First-principles data

gas-phase proton-transfer reaction SiH2I2 + HN(CH3)2 → SiHI2N(CH3)2 + H2; ωB97M-V//ωB97X-D3(BJ); reaction enthalpy at 298 K: -64.2 kJ/mol; Gibbs energy of reaction at 100 °C and 1 bar: -48.0 kJ/mol; Gibbs energy of reaction at 200 °C and 1 bar: -43.6 kJ/mol; Gibbs energy of reaction at 300 °C and 1 bar: -39.4 kJ/mol; Gibbs energy of reaction at 400 °C and 1 bar: -35.3 kJ/mol
ordered Mg0.75Cd0.25Te in P-43m, substitutional gadolinium on the magnesium site (GdMg), ordered phase of the alloy; DD-RSH-CAM (remark: the carriers may be the host's own; this method missed its lab check); highest stable charge: 1 e
SiH2Cl2* → SiH2Cl* + Cl* over Si-terminated CoSi2(111) in the presence of 1.3 iPr-amd per nm², 1.49 nm² cell, iPr-amd: N,N'-diisopropylacetamidinate; RPBE//rev-vdW-DF2 (remark: the clean surface was searched harder than the layer; the clean surface's cell may differ in width); energy of the transition state less that on the clean surface, both relative to the gas: 0.99 eV
4H-carborundum, phosphorus–carbon complex (P_{C}–C_{i}), hexagonal C site, spin moment 0 μB in charge state +3 and 1 μB in charge state +2, metastable in charge state +2; DD-r2SCAN (remark: it has rearranged away from the named sites; the pair isn't bound at some charges; such values missed their lab check); vertical emission energy if radiative (electron capture at charge +3): 1.07 eV; vertical photoionization energy (electron release from charge +2): 2.58 eV; vertical emission energy if radiative (hole capture at charge +2): 0.92 eV; vertical photoionization energy (hole release from charge +3): 2.43 eV
aqueous oxidation of the Si-P bond of SiH2(OH)-PH2 (a cluster model of phosphorus-doped silicon) by H2SO5, 3 more explicit waters, c(etchant) = 1 mol/L, etchant preassembled, oxidation in multiple steps; B3LYP-D4/C-PCM (remark: this method missed its lab check; B3LYP-D4 and ωB97M-V disagree, so the saddle may be misplaced); Gibbs energy rise at 25 °C (between the two points that set ωB97M-V's barrier): 49.0 kJ/mol
pre-reactive complex for the protonolysis reaction Al(NH2)Cl2 + NH3 → Al(NH2)2Cl + HCl in the gas phase, spin singlet; PW6B95-D3(BJ)//ωB97X-D3(BJ) (remark: not checked against measurements); enthalpy at 298 K relative to the separated reactants: -125.9 kJ/mol
bare Rh(111) surface, band of the antisymmetric deformation of CH3 bonded to Al and Rh (the lower in wavenumber of 2 such; one mode per cell) at the reacting site before the step Cl* + AlMe2* → AlMe2Cl (earlier: AlMe2Cl monomer dissociates at its bond to Cl), cell covering 1.0 square nanometres; DFT (PBEsol) (remark: not checked against measurements); infrared intensity (per cell, field normal to the surface): 0.0 km/mol
alpha-quartz silicon(IV) oxide in P3_221, phosphorus–phosphorus complex (PSi–PSi), overall spin moment 1 μB when the defect charge is -1, 0 μB when it is -2, metastable arrangement when it is -1; DD-r2SCAN (remark: one charge is never the lowest (negative U); such values missed their lab check); vertical emission energy if radiative (electron capture at charge -1): 1.10 eV; vertical photoionization energy (electron release from charge -2): 5.07 eV; vertical emission energy if radiative (hole capture at charge -2): 5.51 eV; vertical photoionization energy (hole release from charge -1): 9.48 eV
otherwise H-terminated Si(110), band of the bend of GeH bonded to Ge and two Si (2 modes per cell) at the reacting site before the step Br* + H* → HBr(g) (at two bonded surface atoms (Ge-Br and Ge-H)), cell covering 1.3 square nanometres; r2SCAN+rVV10; harmonic wavenumber of the band's lowest mode: 563 cm-1; harmonic wavenumber of the band's highest mode: 583 cm-1
monolayer of MoS2, then modified (added F: 1.4 per nm²), recoil ejection of SF2 from the surface, kick along the outward normal to the group SF2 as a whole, which has 3 S-Mo bonds to the surface and whose S lies 1.35 Å below the highest atom, 1.40 nm² cell at 0 K, one trajectory after a recoil of 2.554 eV; r2SCAN molecular dynamics (remark: may be off, as the trajectory didn't conserve energy well); rise of the SF2 (at 24.39 fs): 0.560 Å; rise of the SF2 (at 83.23 fs): 1.01 Å; rise of the SF2 (at 151.88 fs): 1.51 Å; rise of the SF2 (at 204.19 fs): 2.02 Å
a Si dangling bond (backed by one Ge, one O and one Si) near the interface of HfO2/SiO2 on Si0.5Ge0.5(001) strained to Si, 0.4 Å into the Si0.5Ge0.5 from interface 4, the lower (001) face of Si0.5Ge0.5 against SiO2, total charge 0, reaction: Si• + H2O → Si-OH + H; LC-ωPBE (remark: one path at one site in one model; the molecule starts bonded to another atom; the released atom ends up bonded, not free; not checked against measurements); forward barrier: 1.60 eV; reaction energy (final less initial state): -0.27 eV
gas-phase MoCl5···In(CH3)3 adduct formed prior to ligand exchange to Mo(CH3)Cl4 and In(CH3)2Cl, multiplicity = 2; ωB97X-D3(BJ); entropy at 298 K and 1 bar relative to the separated reactants: -174.0 J/(mol K); total Hirshfeld charge on the first reactant's atoms: 0.22 e; net spin population on the first reactant's atoms: 0.99
wurtzite Al0.67Sc0.33N(0001) film sandwiched between two Mo(110) electrodes under short-circuit boundary conditions, 8 cation planes thick, ordered alloy with zigzag chains of the rarer cation, bcc Mo strained to fit the film, abrupt single-domain model, with Ru in place of the metal of the electrode's first plane at its top interface, at the top electrode; PBEsol on r2SCAN+rVV10 geometries (remark: the same calculation in r2SCAN+rVV10 missed its lab check; an electrode reconstructed; includes any change in the interface's bonding); change in the electron barrier on polarization switching (pointing away from the electrode minus toward it): 0.22 eV
gaseous S(OiPr)2, name: diisopropoxosulfur; B2GP-PLYP-D3(BJ)//ωB97X-D3(BJ) (remark: not checked against measurements); vertical ionization energy: 8.24 eV; adiabatic ionization energy: 7.55 eV; adiabatic electron affinity: 0.19 eV; anion vertical detachment energy: 2.37 eV
ordered Hf0.5Zr0.5O2 in Pc, tungsten–hydrogen complex (W_{Hf}–H_{i}), overall spin moment 1 μB when the defect charge is +2, 2 μB when it is +1, metastable arrangement when it is +2; DD-r2SCAN (remark: the pair isn't bound at some charges; the host also self-traps holes; such barriers missed their lab check, and real ones can be far lower); Marcus capture barrier (hole capture at charge +1): 1.55 eV
F/H-terminated GaN(10-10) (one F per surface Ga, one H per surface N), etch step *GaF + *NH + HF(g) → *GaF-F + *NH-H (HF splitting its H-F bond over GaF and NH), computational cell spanning 0.99 nm² in the surface plane; r2SCAN+rVV10 (remark: charges from the smooth valence density); Bader charge of the reacting Ga atom at the transition state: 1.82 e; Bader charge of the reacting N atom at the transition state: -1.58 e; Bader charge of the reacting F atom at the transition state: -0.74 e; Bader charge of the reacting H atom at the transition state: 0.61 e
the gas-phase dissociation Ti(OMe)3(OSiMe3) → Ti(OMe)2(OSiMe3) + OCH3; ωB97M-V//ωB97X-D3(BJ) (remark: not checked against measurements); bond dissociation energy at 0 K: 3.88 eV
H transfer from adsorbed SiH3Br to the Mo/Si-terminated tetragonal MoSi2(110) surface to give SiH2Br* and H*; harmonic transition-state theory on optB88-vdW//rev-vdW-DF2 (remark: the same calculation in rev-vdW-DF2 missed its lab check on barriers; it probably has a faster way to split; the saddle is mainly another motion than the bond's breaking; further bonds break past the saddle); log10 of the forward rate constant in s⁻¹ (200 °C): 8.1; log10 of the forward rate constant in s⁻¹ (300 °C): 9.0; log10 of the forward rate constant in s⁻¹ (400 °C): 9.7; log10 of the backward rate constant in s⁻¹ (300 °C, per site at unit coverages): 8.4; log10 of the reaction probability per collision from the gas (300 °C): 0.0
hexagonal cadmium(II) selenide, substitutional bismuth on the selenium site (BiSe); DD-RSH-CAM (remark: a charge may not be stable; a further charge may be stable; this method missed its lab check); highest stable charge: 5 e
gaseous MoCl5(thf), name: pentachloro(tetrahydrofuran)molybdenum; binary-encounter-Bethe (BEB) theory on Hartree-Fock orbitals with an ωB97M-V threshold (remark: not checked against measurements; its ionization threshold is unsure); total electron-impact ionization cross section at 70 eV: 29.5 Å²; total electron-impact ionization cross section at 100 eV: 28.9 Å²; total electron-impact ionization cross section at 200 eV: 23.0 Å²; total electron-impact ionization cross section at 500 eV: 13.5 Å²; total electron-impact ionization cross section at 1000 eV: 8.19 Å²
gaseous Ir(iPr-amd), name: (N,N'-diisopropylacetamidinato)iridium; binary-encounter-Bethe (BEB) theory on G0W0 levels//ωB97X-D3(BJ) (remark: not checked against measurements); total electron-impact ionization cross section at 8 eV: 1.81 Å²; total electron-impact ionization cross section at 10 eV: 4.05 Å²; total electron-impact ionization cross section at 12 eV: 6.19 Å²; total electron-impact ionization cross section at 15 eV: 10.5 Å²; total electron-impact ionization cross section at 20 eV: 18.6 Å²; total electron-impact ionization cross section at 30 eV: 29.5 Å²
a-GaZnO (Ga:Zn = 5:1), O atom (bonded to 2 Ga and 1 Zn; 2.39 Å from the defect) at an O vacancy with one H 2.2 Å away (charge -1; as H on metal; the missing O was bonded to 2 Ga and 1 Zn; the metals nearest to the vacant site are Ga at 1.4 Å, Ga at 1.6 Å, Zn at 2.4 Å, Ga at 2.7 Å and Zn at 3.1 Å); r2SCAN meta-GGA (remark: not checked against measurements; a learned potential made the glass; metals trap two of the electrons; without the cell's charged background, about 0.2 eV higher per unit of positive charge; with the core hole its sign may differ); initial-state O 1s binding-energy shift (relative to its element's mean in the defect-free film): -0.10 eV; initial-state O 1s binding-energy shift (relative to the same atom without the defect): -0.11 eV
vapor-phase ligand metathesis of Ti(CH3)3Br with Al(CH3)3 giving Ti(CH3)4 and Al(CH3)2Br; collision-limit rate theory on PBE0-D3(BJ)//ωB97X-D3(BJ) (remark: not checked against measurements; no saddle was found, and the real rate may be far lower); log10 of an upper bound on the rate constant in cm³ molecule⁻¹ s⁻¹ (100 °C, high-pressure limit): -14.0; log10 of an upper bound on the rate constant in cm³ molecule⁻¹ s⁻¹ (200 °C, high-pressure limit): -13.0; log10 of an upper bound on the rate constant in cm³ molecule⁻¹ s⁻¹ (300 °C, high-pressure limit): -12.3; log10 of an upper bound on the rate constant in cm³ molecule⁻¹ s⁻¹ (400 °C, high-pressure limit): -11.9
amorphous form of In2O3, In atom (bonded to 6 O; 3.69 Å from the defect) at an O vacancy holding one H (charge +1; as H on metal; the missing O was bonded to 3 In; nearest metals In at 2.1 Å, In at 2.2 Å, In at 2.3 Å, In at 3.1 Å and In at 3.2 Å); r2SCAN meta-GGA (remark: such values missed their lab check, which had only other elements; a learned potential made the glass); quadrupole coupling C_Q of ¹¹⁵In: -153 MHz; field-gradient asymmetry η: 0.60